When MoSn₂S₆ (#162) is calculated with HSE06 (remark: doubtful: it includes the strain energy of another functional's geometry), the energy of formation is -0.37 eV per atom.

We ran PBEsol on Ba₆Ni₅O₁₅ (#155) and found that its energy of formation is -1.84 eV per atom.

When Rh₃CuZn₄ (#63) is calculated with BEEF-vdW (remark: doubtful: it includes the strain energy of another functional's geometry), the energy of formation is -0.36 eV per atom.

We ran PBEsol on Rb₂NbBr₂I₄ (#139) and found that its energy of formation is -1.23 eV per atom.

When NbSnO₄ (#65) is calculated with r²SCAN, the energy of formation is -2.33 eV per atom.

We ran HSE06 on ZrTaW₂C₄ (#12) (remark: doubtful: it includes the strain energy of another functional's geometry) and found that its energy of formation is -0.37 eV per atom.

When Sn₄SiS₄Se₆ (#156) is calculated with LDA (remark: doubtful: it includes the strain energy of another functional's geometry), the energy of formation is -0.37 eV per atom.

We ran r2SCAN+D3(BJ) on Ag₂TeI₆ (#148) and found that its energy of formation is -0.44 eV per atom.

When titania-II (#60) is calculated with MS1, the energy of formation is -3.22 eV per atom. As measured, TiO2 (phase not stated) has a formation enthalpy of -944.7 kJ/mol (298 K).

We ran PBEsol on HgB₂GeO₆ (#148) and found that its energy of formation is -1.81 eV per atom.

We ran LDA+SOC on Cs₂AgAuSe₂ (#187) and found that its energy of formation is -0.68 eV per atom.

We ran MACE-MPA-0 (machine-learned potential) on NaNdTa₂O₆ (#225) and found that its energy of formation is -2.82 eV per atom.